Relaxed structures from a DFT study of interstitial Mn in HfZrO4 (P-1)

They can include metastable forms and reference structures, such as a clean host or a free molecule. Learned potentials proposed many of the starting structures, and made any amorphous part.

A periodic cell (Hf12MnO48Zr12, charge +4, atomic moments summing to 2.9 μB), relaxed in r2SCAN with forces of up to 0.41 eV/Å left:
73
Lattice="-6.0065 5.1987 -5.2178 -6.0416 -5.2094 -5.2139 -3.3502 0.0228 10.493" pbc="T T T"
O -8.477 -0.796 -6.988
Zr -10.287 0.153 -6.684
Hf -7.446 2.76 -6.323
Hf -7.407 -2.353 -6.233
O -9.108 1.779 -6.105
O -10.924 -1.257 -5.266
O -6.348 -3.862 -5.152
O -11.35 1.286 -5.061
O -6.223 1.38 -5.089
O -7.936 3.463 -4.452
O -8.129 -1.705 -4.371
Hf -9.836 -2.804 -4.092
Hf -4.805 -2.721 -4.102
Hf -9.793 2.425 -4.103
Hf -4.714 2.342 -4.043
Zr -12.003 -0.164 -3.66
Zr -6.936 -0.176 -3.655
O -8.652 0.912 -3.4
O -10.51 -1.346 -2.653
O -5.338 -1.331 -2.671
O -5.29 3.837 -2.653
O -5.775 -3.84 -2.49
O -5.827 1.362 -2.451
O -10.958 1.365 -2.448
O -7.639 -0.855 -1.758
O -2.463 -0.813 -1.79
O -7.592 4.346 -1.751
O -12.753 -0.794 -1.57
Zr -9.35 0.23 -1.471
Zr -4.231 0.235 -1.457
Hf -6.447 -2.362 -1.047
Hf -6.444 2.813 -1.022
O -8.164 -3.455 -0.785
O -3.083 1.805 -0.798
O -8.188 1.773 -0.741
O -4.853 -1.264 -0.067
O -9.998 -1.285 -0.019
Mn -13.069 -0.146 0.125
O -10.522 1.231 0.186
O -5.372 1.292 0.159
O -7.186 -1.727 0.832
O -12.317 -1.62 0.895
O -7.185 3.5 0.917
Hf -8.908 -2.77 1.056
Hf -8.862 2.409 1.129
Zr -6.003 -0.218 1.555
Zr -0.903 -0.149 1.593
O -12.914 0.761 1.705
O -7.787 -4.293 1.847
Zr -10.833 -0.193 1.753
O -2.619 0.882 1.818
O -7.741 0.873 1.876
O -4.398 -1.361 2.541
O -9.442 -1.37 2.635
O -9.582 3.871 2.557
O -10.233 -3.735 2.661
O -4.905 1.346 2.752
O -9.999 1.376 2.815
Zr -8.823 -4.871 3.478
O -6.705 -0.901 3.516
Zr -3.32 0.208 3.746
Zr -8.361 0.268 3.83
Hf -5.524 -2.396 4.181
Hf -5.463 2.738 4.156
O -7.314 -3.669 4.542
O -7.219 1.803 4.526
O -4.031 -1.299 5.161
O -9.127 -1.212 5.227
O -4.468 1.278 5.334
O -8.683 4.233 5.288
O -6.371 -1.802 6.078
Zr -5.236 -0.227 6.718
O -6.903 0.88 7.055

A periodic cell (Hf12MnO48Zr12, charge +2, atomic moments summing to 2.9 μB), relaxed in r2SCAN with forces of up to 0.11 eV/Å left:
73
Lattice="-6.0065 5.1987 -5.2178 -6.0416 -5.2094 -5.2139 -3.3502 0.0228 10.493" pbc="T T T"
O -8.444 -0.871 -7.01
Zr -10.227 0.164 -6.733
Hf -7.335 -2.413 -6.283
Hf -7.336 2.779 -6.308
O -9.047 1.716 -6.07
O -10.866 -1.29 -5.322
O -6.249 -3.941 -5.151
O -11.35 1.244 -5.099
O -6.205 1.251 -5.11
O -8.069 -1.765 -4.396
O -8.049 3.421 -4.419
Hf -9.792 -2.84 -4.123
Hf -9.78 2.37 -4.135
Zr -11.992 -0.21 -3.69
Zr -6.896 -0.228 -3.694
O -8.626 0.849 -3.419
O -10.459 -1.382 -2.686
O -5.296 -1.358 -2.715
O -5.251 3.832 -2.74
O -5.753 -3.86 -2.518
O -10.924 1.332 -2.467
O -5.788 1.348 -2.492
O -7.594 -0.886 -1.771
O -2.451 -0.872 -1.811
O -7.549 4.316 -1.786
O -12.732 -0.841 -1.656
Zr -9.307 0.206 -1.49
Zr -4.195 0.21 -1.507
Hf -6.42 -2.406 -1.078
Hf -6.397 2.794 -1.07
O -8.142 -3.479 -0.805
O -8.127 1.744 -0.787
O -3.016 1.744 -0.815
O -9.961 -1.304 -0.053
O -4.847 -1.297 -0.112
Mn -12.78 -0.013 0.037
O -5.323 1.262 0.123
O -10.435 1.266 0.154
O -7.151 -1.78 0.828
O -12.323 -1.679 0.842
O -7.128 3.447 0.866
Hf -8.876 -2.832 1.082
Hf -8.841 2.385 1.101
Zr -5.975 -0.244 1.52
Zr -0.861 -0.239 1.502
Zr -10.874 -0.219 1.691
O -12.833 0.816 1.729
O -7.766 -4.373 1.809
O -7.719 0.837 1.822
O -2.574 0.851 1.784
O -4.381 -1.381 2.503
O -9.553 3.836 2.494
O -9.423 -1.408 2.59
O -10.135 -3.814 2.701
O -4.872 1.325 2.726
O -9.972 1.351 2.792
O -6.668 -0.89 3.474
Zr -8.682 -5.005 3.601
Zr -3.274 0.194 3.705
Zr -8.362 0.218 3.782
Hf -5.484 -2.381 4.147
Hf -5.445 2.73 4.145
O -7.236 -3.545 4.449
O -7.208 1.761 4.456
O -3.963 -1.288 5.121
O -9.093 3.919 5.132
O -9.084 -1.284 5.181
O -4.435 1.27 5.325
O -6.311 -1.773 6.05
Hf -8.072 -2.744 6.36
Hf -8.035 2.369 6.358
Zr -5.156 -0.232 6.721
O -6.851 0.878 7.032

A periodic cell (Hf12MnO48Zr12, charge +4, net moment 3 μB), relaxed in HSE06 with forces of up to 0.12 eV/Å left:
73
Lattice="-6.0065 5.1987 -5.2178 -6.0416 -5.2094 -5.2139 -3.3502 0.0228 10.493" pbc="T T T"
O -8.574 -0.845 -7.062
Zr -10.334 0.096 -6.695
Hf -7.446 -2.383 -6.362
O -9.076 1.806 -6.183
Hf -7.022 2.89 -6.035
O -10.916 -1.307 -5.291
O -6.373 -3.983 -5.186
O -11.317 1.256 -5.105
O -6.188 1.263 -5.115
O -8.09 -1.767 -4.43
O -8.054 3.473 -4.41
Hf -9.825 -2.835 -4.104
Hf -9.831 2.426 -4.107
Zr -12.02 -0.223 -3.666
Zr -6.953 -0.223 -3.686
O -8.615 0.88 -3.475
O -5.22 -1.46 -2.711
O -10.434 -1.352 -2.701
O -5.295 3.822 -2.658
O -5.855 -3.909 -2.522
O -5.754 1.29 -2.488
O -10.897 1.353 -2.486
O -2.469 -1.099 -1.867
O -7.582 -0.868 -1.814
O -7.636 4.305 -1.767
O -12.714 -0.829 -1.749
Zr -14.427 0.249 -1.52
Zr -9.336 0.198 -1.514
Zr -4.259 0.192 -1.495
Hf -6.45 -2.41 -1.061
Hf -6.449 2.776 -1.059
O -8.165 -3.468 -0.77
O -8.174 1.725 -0.778
O -3.066 1.685 -0.831
O -9.99 -1.269 -0.093
O -4.87 -1.27 -0.086
O -10.481 1.249 0.111
O -5.377 1.246 0.138
O -7.18 -1.694 0.839
O -7.172 3.468 0.833
O -12.282 -1.731 0.882
Hf -8.889 -2.775 1.103
Hf -8.891 2.459 1.072
Zr -11.1 -0.26 1.5
Zr -6.02 -0.191 1.552
Zr -0.9 -0.203 1.61
O -7.708 -4.289 1.836
O -2.616 0.865 1.837
O -7.902 0.879 1.925
O -12.892 1.002 1.861
O -9.591 -1.258 2.543
O -4.467 -1.346 2.515
Mn -12.164 2.476 2.621
O -9.444 3.931 2.604
O -10.053 -3.815 2.722
O -4.933 1.349 2.742
O -10.518 1.675 2.652
O -6.69 -0.845 3.565
Zr -3.33 0.237 3.723
Zr -8.331 0.169 3.796
Hf -5.529 2.828 4.141
Hf -5.52 -2.455 4.159
O -7.319 -3.401 4.466
O -7.271 1.776 4.489
O -9.178 -1.262 5.142
O -4.038 -1.256 5.168
O -4.431 1.296 5.344
O -8.954 4.022 5.29
Hf -8.326 -2.813 6.189
O -6.266 -1.862 6.238
Hf -7.908 2.372 6.431
Zr -4.999 -0.106 6.773
O -6.776 0.813 7.091

A periodic cell (Hf12MnO48Zr12, charge +3, net moment 4 μB), relaxed in HSE06 with forces of up to 0.14 eV/Å left:
73
Lattice="-6.0065 5.1987 -5.2178 -6.0416 -5.2094 -5.2139 -3.3502 0.0228 10.493" pbc="T T T"
O -8.571 -0.864 -7.06
Zr -10.32 0.114 -6.706
Hf -7.436 -2.389 -6.364
O -9.021 1.774 -6.154
Hf -7.021 2.838 -6.083
O -10.916 -1.301 -5.296
O -6.369 -3.98 -5.181
O -11.315 1.254 -5.113
O -6.175 1.266 -5.056
O -8.09 -1.762 -4.427
O -8.038 3.458 -4.411
Hf -9.824 -2.833 -4.098
Hf -9.816 2.419 -4.116
Zr -12.024 -0.222 -3.671
Zr -6.947 -0.224 -3.678
O -8.629 0.884 -3.449
O -5.313 -1.397 -2.744
O -10.449 -1.348 -2.702
O -5.295 3.838 -2.667
O -5.838 -3.885 -2.529
O -5.764 1.316 -2.464
O -10.924 1.362 -2.475
O -2.486 -1.054 -1.845
O -7.623 -0.865 -1.798
O -12.731 -0.833 -1.753
O -7.626 4.314 -1.768
Zr -14.441 0.242 -1.517
Zr -9.354 0.22 -1.504
Zr -4.259 0.21 -1.492
Hf -6.463 -2.395 -1.075
Hf -6.458 2.783 -1.046
O -8.169 -3.471 -0.781
O -8.187 1.733 -0.768
O -3.061 1.692 -0.819
O -9.996 -1.256 -0.093
O -4.863 -1.28 -0.111
O -5.362 1.251 0.145
O -10.499 1.276 0.151
O -7.17 -1.723 0.828
O -7.179 3.468 0.846
O -12.281 -1.728 0.876
Hf -8.891 -2.784 1.099
Hf -8.897 2.414 1.12
Zr -11.086 -0.245 1.525
Zr -6.014 -0.205 1.558
Zr -0.899 -0.214 1.591
O -7.728 -4.307 1.828
O -2.609 0.863 1.831
O -7.773 0.866 1.86
O -12.876 0.985 1.851
O -4.444 -1.35 2.519
O -9.58 -1.307 2.522
Mn -12.236 2.528 2.625
O -9.492 3.907 2.597
O -10.062 -3.835 2.728
O -4.914 1.351 2.752
O -10.138 1.455 2.775
O -6.728 -0.847 3.523
Zr -8.419 0.231 3.737
Zr -3.332 0.23 3.727
Hf -5.537 2.831 4.146
Hf -5.55 -2.414 4.161
O -7.334 -3.41 4.454
O -7.29 1.785 4.469
O -9.186 -1.251 5.115
O -4.041 -1.253 5.172
O -4.438 1.3 5.348
O -8.97 4.01 5.265
Hf -8.318 -2.793 6.186
O -6.318 -1.812 6.201
Hf -7.916 2.385 6.432
Zr -5.021 -0.113 6.772
O -6.784 0.84 7.099

A periodic cell (Hf12MnO48Zr12, charge +2, net moment 3 μB), relaxed in HSE06 with forces of up to 0.15 eV/Å left:
73
Lattice="-6.0065 5.1987 -5.2178 -6.0416 -5.2094 -5.2139 -3.3502 0.0228 10.493" pbc="T T T"
O -8.474 -0.902 -7.037
Zr -10.189 0.178 -6.751
Hf -7.306 -2.418 -6.306
Hf -7.294 2.789 -6.318
O -9.02 1.703 -6.038
O -10.881 -1.295 -5.334
O -6.23 -3.96 -5.109
O -11.347 1.246 -5.123
O -6.215 1.229 -5.114
O -8.035 -1.753 -4.373
O -8.023 3.429 -4.416
Hf -9.748 2.362 -4.156
Hf -9.749 -2.829 -4.131
Zr -12.072 -0.246 -3.729
Zr -6.859 -0.215 -3.705
Zr -6.849 4.953 -3.716
O -8.625 0.825 -3.415
O -10.469 -1.363 -2.739
O -5.336 -1.377 -2.706
O -5.267 3.825 -2.737
O -5.769 -3.9 -2.507
O -5.779 1.317 -2.485
O -10.991 1.366 -2.534
O -12.731 -0.868 -1.786
O -2.478 -0.893 -1.807
O -7.559 4.303 -1.781
O -7.615 -0.844 -1.682
Zr -9.548 0.189 -1.643
Zr -14.459 0.216 -1.468
Zr -4.174 0.201 -1.513
Hf -6.358 -2.484 -1.091
Hf -6.362 2.817 -1.094
O -8.122 -3.468 -0.772
O -8.12 1.642 -0.786
O -2.998 1.726 -0.801
O -9.999 -1.281 -0.107
O -4.835 -1.296 -0.073
Mn -7.65 -0.015 0.016
O -5.304 1.249 0.139
O -10.466 1.265 0.104
O -12.303 -1.757 0.834
O -7.182 -1.671 0.817
O -7.18 3.436 0.805
Hf -8.939 -2.847 1.126
Hf -8.942 2.452 1.123
Zr -11.127 -0.23 1.547
Zr -5.75 -0.223 1.676
O -7.685 0.812 1.714
O -7.742 -4.334 1.814
O -2.571 0.837 1.817
O -12.823 0.862 1.84
O -9.522 -1.347 2.516
O -9.532 3.87 2.538
O -4.308 -1.397 2.567
O -9.967 1.348 2.737
O -10.035 -3.855 2.768
O -4.832 1.333 2.77
O -6.676 -0.855 3.448
Zr -8.444 0.184 3.734
Zr -3.228 0.213 3.758
Hf -5.554 -2.394 4.19
Hf -5.553 2.798 4.163
O -7.277 -3.462 4.449
O -7.266 1.721 4.407
O -9.086 -1.262 5.146
O -9.073 3.929 5.14
O -3.954 -1.279 5.156
O -4.419 1.262 5.366
O -6.283 -1.734 6.071
Hf -7.996 2.387 6.34
Hf -8.009 -2.822 6.351
Zr -5.114 -0.209 6.783
O -6.827 0.871 7.07

A periodic cell (Hf12MnO48Zr12, charge +1, net moment 2 μB), relaxed in HSE06 with forces of up to 0.20 eV/Å left:
73
Lattice="-6.0065 5.1987 -5.2178 -6.0416 -5.2094 -5.2139 -3.3502 0.0228 10.493" pbc="T T T"
O -8.545 -0.851 -7.032
Zr -10.266 0.237 -6.726
Hf -7.399 -2.39 -6.31
Hf -7.36 2.823 -6.295
O -9.097 1.76 -6.018
O -10.919 -1.256 -5.326
O -6.274 -3.934 -5.093
O -11.394 1.287 -5.084
O -6.312 1.296 -5.145
O -8.123 -1.73 -4.414
O -8.101 3.491 -4.401
Hf -9.844 -2.803 -4.115
Hf -9.826 2.407 -4.115
Zr -12.046 -0.204 -3.685
Zr -6.931 -0.208 -3.709
O -8.634 0.891 -3.415
O -10.467 -1.331 -2.708
O -5.329 -1.324 -2.738
O -5.334 3.868 -2.721
O -5.84 -3.837 -2.482
O -10.937 1.372 -2.475
O -5.781 1.353 -2.519
O -7.637 -0.852 -1.799
O -12.758 -0.848 -1.759
O -2.493 -0.842 -1.8
O -7.636 4.352 -1.779
Zr -9.354 0.245 -1.51
Zr -4.24 0.214 -1.523
Zr -14.455 0.247 -1.437
Hf -6.464 -2.366 -1.075
Hf -11.563 -2.341 -1.068
Hf -6.445 2.835 -1.081
O -8.187 -3.436 -0.777
O -3.072 1.741 -0.819
O -8.17 1.751 -0.794
O -10.032 -1.232 -0.097
O -4.893 -1.237 -0.105
O -10.502 1.301 0.121
O -5.373 1.279 0.126
O -12.374 -1.704 0.821
O -7.193 -1.702 0.844
O -7.172 3.477 0.826
Hf -8.909 -2.779 1.119
Hf -8.913 2.417 1.1
Zr -11.208 -0.19 1.524
Zr -6.024 -0.175 1.544
Zr -0.911 -0.201 1.533
O -7.764 -4.321 1.84
O -12.903 0.907 1.844
O -7.774 0.88 1.82
O -2.628 0.894 1.823
O -9.629 -1.317 2.502
O -4.482 -1.312 2.542
O -9.481 3.853 2.588
O -10.138 1.409 2.713
O -10.028 -3.829 2.801
O -4.938 1.365 2.759
O -6.826 -0.85 3.499
Zr -8.658 0.228 3.633
Zr -3.336 0.25 3.732
Hf -5.537 -2.376 4.175
O -7.276 1.729 4.439
O -7.281 -3.437 4.479
O -9.188 -1.263 5.134
O -3.953 -1.253 5.169
O -9.12 3.962 5.177
Mn -6.802 0.038 5.253
O -4.434 1.327 5.382
O -6.342 -1.654 6.068
Hf -8.074 2.441 6.34
Hf -8.093 -2.803 6.367
Zr -4.956 -0.165 6.888
O -6.787 0.918 7.015

A periodic cell (Hf12MnO48Zr12, net moment 3 μB), relaxed in HSE06 with forces of up to 0.15 eV/Å left:
73
Lattice="-6.0065 5.1987 -5.2178 -6.0416 -5.2094 -5.2139 -3.3502 0.0228 10.493" pbc="T T T"
O -8.634 -0.892 -7.021
Zr -10.441 0.233 -6.946
Hf -7.389 -2.393 -6.305
Hf -7.387 2.799 -6.312
O -9.098 1.695 -6.003
O -10.929 -1.28 -5.333
O -6.308 -3.941 -5.156
O -11.44 1.276 -5.115
O -6.2 1.325 -5.116
Mn -9.051 -0.211 -4.963
O -8.15 3.485 -4.442
O -8.084 -1.882 -4.32
Hf -9.897 2.458 -4.135
Zr -12.097 -0.194 -3.691
Zr -6.847 -0.167 -3.66
O -8.636 0.989 -3.353
O -5.415 3.865 -2.789
O -5.289 -1.362 -2.694
O -10.471 -1.307 -2.741
O -5.992 -3.788 -2.58
O -10.98 1.367 -2.482
O -5.792 1.386 -2.475
O -12.801 -0.854 -1.791
O -2.535 -0.878 -1.823
O -7.669 -0.832 -1.779
O -7.663 4.34 -1.797
Zr -14.537 0.239 -1.493
Zr -4.247 0.219 -1.517
Zr -9.394 0.253 -1.488
Hf -6.523 -2.361 -1.094
Hf -6.488 2.831 -1.078
O -8.251 -3.445 -0.798
O -8.2 1.749 -0.768
O -3.075 1.724 -0.797
O -4.943 -1.259 -0.098
O -10.06 -1.239 -0.089
O -10.523 1.291 0.142
O -5.41 1.262 0.128
O -12.367 -1.683 0.83
O -7.263 -1.708 0.821
O -7.225 3.497 0.814
Hf -8.987 -2.793 1.112
Hf -3.846 2.326 1.113
Hf -8.958 2.417 1.111
Zr -6.092 -0.203 1.539
Zr -0.968 -0.209 1.462
Zr -11.19 -0.181 1.558
O -7.806 -4.309 1.814
O -2.708 0.803 1.796
O -12.916 0.93 1.785
O -7.788 0.911 1.844
O -9.638 -1.311 2.535
O -4.514 -1.317 2.519
O -9.594 3.88 2.513
O -10.102 -3.823 2.756
O -10.102 1.366 2.763
O -4.959 1.378 2.751
O -6.81 -0.851 3.435
Zr -3.373 0.23 3.727
Zr -8.515 0.26 3.749
Hf -5.629 -2.36 4.157
Hf -5.586 2.851 4.153
O -7.345 -3.442 4.418
O -7.281 1.758 4.442
O -9.131 -1.255 5.138
O -4.039 -1.25 5.122
O -9.167 3.969 5.119
O -4.504 1.295 5.364
O -6.358 -1.694 6.038
Hf -8.112 -2.754 6.312
Hf -8.031 2.428 6.334
Zr -5.173 -0.198 6.766
O -6.874 0.909 7.067

A periodic cell (Hf12MnO48Zr12, charge -1, net moment 2 μB), relaxed in HSE06 with forces of up to 0.22 eV/Å left:
73
Lattice="-6.0065 5.1987 -5.2178 -6.0416 -5.2094 -5.2139 -3.3502 0.0228 10.493" pbc="T T T"
O -8.532 -0.887 -7.02
Zr -10.26 0.181 -6.733
Hf -7.378 2.815 -6.36
Hf -7.342 -2.383 -6.287
O -9.149 1.772 -6.08
O -10.918 -1.274 -5.319
O -6.466 1.364 -5.2
O -6.291 -3.975 -5.104
O -11.399 1.265 -5.085
O -8.079 -1.733 -4.416
O -8.138 3.504 -4.443
Hf -9.799 -2.798 -4.099
Hf -9.822 2.388 -4.129
Zr -12.052 -0.216 -3.677
Zr -6.835 -0.178 -3.713
O -8.631 0.917 -3.405
O -5.263 -1.388 -2.727
O -10.462 -1.337 -2.709
O -5.365 3.83 -2.725
O -5.84 -3.888 -2.482
O -10.952 1.359 -2.478
O -5.812 1.34 -2.438
O -7.621 -0.87 -1.795
O -12.745 -0.818 -1.767
O -2.502 -0.799 -1.798
O -7.657 4.313 -1.793
Zr -14.5 0.208 -1.474
Zr -9.346 0.224 -1.528
Zr -4.224 0.254 -1.473
Hf -6.458 -2.379 -1.081
Hf -6.452 2.822 -1.07
O -8.175 -3.468 -0.782
O -8.171 1.73 -0.783
O -3.031 1.748 -0.781
O -10.007 -1.266 -0.096
O -4.911 -1.236 -0.103
O -10.492 1.251 0.105
O -5.339 1.29 0.158
O -12.349 -1.736 0.822
O -7.198 -1.728 0.835
O -7.2 3.486 0.825
Hf -8.929 -2.8 1.117
Hf -8.943 2.387 1.101
Zr -0.914 -0.252 1.518
Zr -11.163 -0.246 1.531
Zr -6.026 -0.201 1.564
O -7.764 -4.329 1.822
O -12.918 0.762 1.835
O -7.735 0.895 1.803
O -2.61 0.888 1.828
O -9.599 -1.342 2.518
O -4.458 -1.338 2.512
O -9.501 3.849 2.553
O -10.126 1.387 2.682
O -10.028 -3.832 2.787
O -4.919 1.356 2.759
O -6.756 -0.856 3.497
Zr -3.348 0.238 3.723
Zr -8.543 0.265 3.695
Hf -5.572 -2.395 4.161
Hf -5.572 2.834 4.163
O -7.344 1.868 4.355
O -7.312 -3.468 4.46
O -3.996 -1.263 5.113
O -9.153 3.965 5.146
O -9.082 -1.29 5.158
O -4.437 1.293 5.357
Mn -7.542 -0.337 6.018
O -6.233 -1.893 6.179
Hf -8.108 2.357 6.274
Hf -8.053 -2.933 6.375
Zr -5.058 -0.186 6.811
O -6.744 1.035 7.107

A periodic cell (Hf12MnO48Zr12, charge -2, net moment 1 μB), relaxed in HSE06:
73
Lattice="-6.0065 5.1987 -5.2178 -6.0416 -5.2094 -5.2139 -3.3502 0.0228 10.493" pbc="T T T"
O -8.533 -0.889 -7.006
Zr -10.267 0.171 -6.721
Hf -7.37 -2.396 -6.258
Hf -7.371 2.799 -6.349
O -9.153 1.765 -6.07
O -10.923 -1.277 -5.305
O -6.463 1.342 -5.19
O -6.298 -3.988 -5.091
O -11.406 1.25 -5.072
O -8.092 -1.735 -4.394
O -8.135 3.483 -4.428
Hf -9.804 -2.835 -4.122
Hf -9.835 2.395 -4.123
Zr -12.057 -0.224 -3.667
Zr -6.862 -0.177 -3.671
O -8.662 0.911 -3.387
O -5.338 -1.484 -2.687
O -10.47 -1.349 -2.698
O -5.351 3.826 -2.714
O -5.853 -3.935 -2.46
O -10.968 1.361 -2.462
O -5.896 1.374 -2.443
O -7.645 -0.875 -1.757
O -12.735 -0.798 -1.755
O -2.48 -0.827 -1.805
O -7.662 4.297 -1.782
Zr -4.241 0.207 -1.574
Zr -14.504 0.199 -1.466
Zr -9.354 0.229 -1.509
Hf -6.469 -2.394 -1.05
Hf -6.449 2.807 -1.054
O -8.185 -3.484 -0.762
O -8.193 1.733 -0.764
O -3.026 1.756 -0.759
O -9.999 -1.264 -0.075
O -4.931 -1.276 -0.057
O -10.503 1.253 0.133
O -5.388 1.296 0.16
O -12.343 -1.715 0.816
O -7.208 3.486 0.849
O -7.218 -1.737 0.857
Hf -8.938 -2.805 1.136
Hf -8.932 2.37 1.127
Zr -0.913 -0.275 1.535
Zr -11.152 -0.249 1.559
Zr -6.023 -0.204 1.551
O -7.769 -4.33 1.832
O -7.737 0.878 1.82
O -2.606 0.876 1.848
O -12.902 0.776 1.858
O -4.451 -1.342 2.53
O -9.595 -1.35 2.553
O -9.491 3.838 2.563
O -10.101 1.366 2.712
O -10.022 -3.835 2.801
O -4.917 1.345 2.762
O -6.739 -0.866 3.489
Zr -3.348 0.226 3.737
Zr -8.484 0.26 3.775
Hf -5.581 -2.396 4.18
Hf -5.564 2.849 4.164
O -7.359 1.933 4.305
O -7.322 -3.475 4.469
O -4.008 -1.264 5.127
O -9.078 -1.292 5.206
O -9.159 3.956 5.154
O -4.455 1.299 5.354
O -6.269 -1.87 6.171
Mn -7.619 -0.363 6.266
Hf -8.091 2.329 6.258
Hf -8.074 -2.954 6.389
Zr -5.06 -0.182 6.815
O -6.692 1.097 7.129

A periodic cell (Hf12MnO48Zr12, charge -3), relaxed in HSE06 with forces of up to 0.11 eV/Å left:
73
Lattice="-6.0065 5.1987 -5.2178 -6.0416 -5.2094 -5.2139 -3.3502 0.0228 10.493" pbc="T T T"
O -8.534 -0.897 -6.993
Zr -10.263 0.168 -6.722
Hf -7.36 2.798 -6.368
Hf -7.355 -2.399 -6.256
O -9.157 1.769 -6.08
O -10.915 -1.268 -5.296
O -6.483 1.344 -5.192
O -6.311 -3.994 -5.091
O -11.407 1.255 -5.071
O -8.071 -1.734 -4.394
O -8.129 3.467 -4.415
Hf -9.792 -2.833 -4.119
Hf -9.832 2.398 -4.125
Zr -12.056 -0.217 -3.657
Zr -6.821 -0.151 -3.679
Zr -6.92 4.91 -3.683
O -8.667 0.911 -3.391
O -5.293 -1.467 -2.693
O -10.465 -1.347 -2.693
O -5.356 3.824 -2.707
O -5.854 -3.931 -2.465
O -10.961 1.375 -2.454
O -5.947 1.392 -2.415
O -7.635 -0.873 -1.776
O -12.73 -0.775 -1.756
O -7.668 4.302 -1.775
O -2.451 -0.796 -1.73
Zr -4.23 0.211 -1.63
Zr -14.539 0.186 -1.487
Zr -9.344 0.241 -1.508
Hf -6.476 -2.392 -1.061
Hf -6.45 2.82 -1.041
O -8.18 -3.494 -0.774
O -8.191 1.737 -0.75
O -3.023 1.752 -0.748
O -9.989 -1.253 -0.075
O -4.93 -1.269 -0.08
O -10.502 1.247 0.141
O -5.367 1.307 0.154
O -12.326 -1.727 0.818
O -7.235 -1.729 0.797
O -7.208 3.495 0.862
Hf -8.948 -2.814 1.139
Hf -8.938 2.367 1.154
Zr -6.024 -0.214 1.513
Zr -11.131 -0.254 1.574
O -7.761 -4.319 1.828
O -7.715 0.884 1.821
O -2.606 0.874 1.849
O -12.903 0.756 1.861
O -4.439 -1.328 2.513
O -9.513 3.84 2.544
O -9.59 -1.356 2.568
O -10.084 1.349 2.721
O -10.029 -3.831 2.797
O -4.929 1.341 2.763
O -6.784 -0.983 3.333
Zr -3.369 0.223 3.741
Zr -8.363 0.241 3.846
Hf -5.604 -2.386 4.194
O -7.396 2.006 4.244
Hf -5.563 2.858 4.166
O -7.336 -3.501 4.473
O -4.023 -1.277 5.117
O -9.028 -1.305 5.236
O -9.162 3.953 5.154
O -4.443 1.33 5.343
O -6.293 -1.925 6.177
Hf -8.097 2.281 6.239
Hf -8.077 -2.971 6.388
Mn -7.608 -0.361 6.373
Zr -5.214 -0.179 6.767
O -6.704 1.16 7.221

A periodic cell (Hf12MnO48Zr12, charge -3), relaxed in HSE06:
73
Lattice="-6.0065 5.1987 -5.2178 -6.0416 -5.2094 -5.2139 -3.3502 0.0228 10.493" pbc="T T T"
O -8.532 -0.888 -7.001
Zr -10.261 0.17 -6.715
Hf -7.365 2.806 -6.357
Hf -7.362 -2.393 -6.259
O -9.154 1.765 -6.068
O -10.917 -1.276 -5.303
O -6.474 1.344 -5.191
O -6.308 -3.986 -5.084
O -11.404 1.249 -5.065
O -8.081 -1.735 -4.392
O -8.13 3.467 -4.405
Hf -9.8 -2.838 -4.127
Hf -9.837 2.397 -4.117
Zr -12.057 -0.222 -3.658
Zr -6.838 -0.17 -3.674
O -8.669 0.901 -3.393
O -5.328 -1.506 -2.681
O -10.468 -1.355 -2.697
O -5.353 3.824 -2.709
O -5.855 -3.948 -2.453
O -10.964 1.379 -2.449
O -5.929 1.383 -2.447
O -7.642 -0.877 -1.772
O -12.729 -0.788 -1.756
O -7.668 4.296 -1.776
O -2.449 -0.805 -1.729
Zr -4.22 0.198 -1.609
Zr -14.523 0.195 -1.479
Zr -9.353 0.237 -1.507
Hf -6.474 -2.397 -1.056
Hf -6.446 2.807 -1.055
O -8.168 -3.507 -0.766
O -8.185 1.728 -0.759
O -3.02 1.769 -0.757
O -9.999 -1.25 -0.081
O -4.937 -1.283 -0.06
O -10.501 1.249 0.136
O -5.382 1.301 0.15
O -12.348 -1.7 0.799
O -7.24 -1.727 0.814
O -7.199 3.485 0.854
Hf -8.948 -2.821 1.136
Hf -8.937 2.379 1.138
Zr -0.92 -0.277 1.542
Zr -6.027 -0.217 1.528
Zr -11.146 -0.246 1.558
O -7.755 -4.325 1.834
O -7.734 0.882 1.815
O -12.914 0.751 1.862
O -2.611 0.875 1.851
O -9.603 -1.345 2.549
O -4.452 -1.328 2.527
O -9.474 3.825 2.572
O -10.096 1.354 2.715
O -10.014 -3.821 2.81
O -4.935 1.337 2.756
O -6.798 -0.937 3.388
Zr -3.371 0.224 3.747
Zr -8.453 0.254 3.78
Hf -5.601 -2.369 4.21
Hf -5.561 2.846 4.161
O -7.379 1.949 4.288
O -7.329 -3.494 4.476
O -3.977 -1.299 5.121
O -9.046 -1.288 5.217
O -9.161 3.963 5.166
O -4.432 1.36 5.326
O -6.28 -1.938 6.191
Mn -7.571 -0.331 6.299
Hf -8.1 2.339 6.252
Hf -8.075 -2.969 6.396
Zr -5.123 -0.18 6.795
O -6.702 1.172 7.147
